DFT results

CaYIn2 in P4/mmm by DFT-r2SCAN => electric field gradient (EFG) Vzz at indium nuclei -0.29 ×10²¹ V/m², asymmetry parameter η of the In EFG tensor 0.00, modulus of the indium nuclear quadrupole coupling e²Qq/h 5.40 MHz, frequency of the uppermost In NQR line 0.900 MHz
Ag2AsS3 in Imm2 by DFT-r2SCAN => electric field gradient (EFG) Vzz at silver nuclei 2.44 ×10²¹ V/m², asymmetry parameter η of the Ag EFG tensor 0.75, electric field gradient (EFG) Vzz at arsenic nuclei 10.8 ×10²¹ V/m², asymmetry parameter η of the As EFG tensor 0.85, modulus of the arsenic nuclear quadrupole coupling e²Qq/h 81.5 MHz, frequency of the uppermost As NQR line 45.4 MHz
BaAuZn2 in R3m by DFT-r2SCAN => electric field gradient (EFG) Vzz at barium nuclei -14.4 ×10²¹ V/m², asymmetry parameter η of the Ba EFG tensor 0.00, modulus of the barium nuclear quadrupole coupling e²Qq/h 82.1 MHz, frequency of the uppermost Ba NQR line 41.0 MHz
AlAs3O9 in Cc by DFT-r2SCAN => electric field gradient (EFG) Vzz at aluminum nuclei 0.32 ×10²¹ V/m², asymmetry parameter η of the Al EFG tensor 0.83, modulus of the aluminum nuclear quadrupole coupling e²Qq/h 1.12 MHz, frequency of the uppermost Al NQR line 0.305 MHz